At the r²SCAN on HSE06 geometries level, a vacancy of O next to interstitial H in monoclinic HfO2 in P21/c (charge -2, spin 1/2, on the O site with 4 Hf at a mean 2.20 Å, about C1 symmetry, nucleus: Hf with 6 O at 2.09 to 2.27 Å, with the most spin) shows a net spin on the atom (in its Voronoi cell) of 0.231 electrons.
According to PBEsol on HSE06 geometries, the C_i defect in diamond cubic silicon in Fd-3m (charge -1, spin 1/2, about Cs symmetry, nucleus: Si with 4 Si at 2.37 to 2.44 Å, 3.36 Å from the atom with the most spin) has a net spin on the atom (in its Voronoi cell) of 0.035 electrons.
According to r²SCAN on HSE06 geometries, the Cr_Si defect in β-silicon nitride (charge +1, spin 1/2, about Cs symmetry, nucleus: Si with 4 N at 1.72 to 1.76 Å, 3.04 Å from the atom with the most spin, mean of 3 alike) has a net spin on the atom (in its Voronoi cell) of 0.007 electrons.
According to HSE06, interstitial C in zinc-blende SiGe in F-43m (an ordered alloy, charge +1, spin 1/2, about C2v symmetry, nucleus: Si with 4 Ge at 2.39 to 2.40 Å, 9.17 Å from the atom with the most spin, mean of 4 alike) (remark: sensitive to the k-mesh) has a net spin on the atom (in its Voronoi cell) of 0.003 electrons and a net p spin on the atom (in its PAW sphere) of 0.001 electrons.
At the HSE06 level, the Cu_Ga defect in α-gallium nitride (charge -1, spin 1/2, about Cs symmetry, nucleus: Cu with 4 N at 1.96 to 2.05 Å, part of the defect and with the most spin) shows a net spin on the atom (in its Voronoi cell) of 0.728 electrons, a net s spin on the atom (in its PAW sphere) of 0.005 electrons, a net p spin on the atom (in its PAW sphere) of 0.014 electrons and a net d spin on the atom (in its PAW sphere) of 0.689 electrons.
According to r²SCAN on HSE06 geometries, the B_Si–C_i pair in 4H-silicon carbide in P63mc (4H polytype, charge 0, spin 1/2, on the hexagonal site of Si, about Cs symmetry, nucleus: C with 1 B at 1.58 Å and 3 Si at 1.86 to 1.95 Å, 2.49 Å from the atom with the most spin, mean of 2 alike) has a net spin on the atom (in its Voronoi cell) of 0.036 electrons.
According to r²SCAN on HSE06 geometries, interstitial N in zinc-blende GaAs in F-43m (charge 0, spin 1/2, about C2v symmetry, nucleus: Ga with 4 As at 2.41 to 2.44 Å, 2.41 Å from the atom with the most spin, mean of 2 alike) has a net spin on the atom (in its Voronoi cell) of 0.000 electrons.
At the HSE06 level, the V_N–V_Si pair in disilicon dinitride oxide in Cmc21 (charge 0, spin 1/2, about C1 symmetry, nucleus: Si with 1 O at 1.62 Å and 3 N at 1.72 to 1.74 Å, 4.26 Å from the atom with the most spin) shows a net spin on the atom (in its Voronoi cell) of 0.000 electrons.
According to DD-PBE0 on HSE06 geometries, the V_In–V_O pair in bixbyite indium oxide (charge 0, spin 1/2, on the In site with 6 O at a mean 2.19 Å, about C1 symmetry, nucleus: In with 6 O at 2.05 to 2.28 Å, 2.28 Å from the atom with the most spin) (remark: this charge is never the stable one) has a net spin on the atom (in its Voronoi cell) of -0.004 electrons.
According to DD-PBE0 on HSE06 geometries, the V_O–V_Zr pair in HZO in Pc (polar orthorhombic phase, Hf and Zr in alternate (001) planes, charge -3, spin 1/2, on the O site with 1 Hf and 2 Zr at a mean 2.11 Å, about C1 symmetry, nucleus: Hf with 7 O at 2.03 to 2.28 Å, 3.5 Å from the atom with the most spin) has a net spin on the atom (in its Voronoi cell) of 0.009 electrons.
At the r²SCAN on HSE06 geometries level, the B_Si–Cu_i pair in alpha-quartz silica (charge +1, spin 1/2, about C1 symmetry, nucleus: Si with 4 O at 1.60 to 1.66 Å, 3.4 Å from the atom with the most spin) shows a net spin on the atom (in its Voronoi cell) of 0.003 electrons.
According to r²SCAN on HSE06 geometries, the In_Al defect in alpha-alumina in R-3c (charge -1, spin 1/2, about C3 symmetry, nucleus: O with 3 Al at 1.80 to 1.90 Å and 1 In at 2.10 Å, 2.1 Å from the atom with the most spin, mean of 3 alike) (remark: this charge is never the stable one) has a net spin on the atom (in its Voronoi cell) of 0.107 electrons.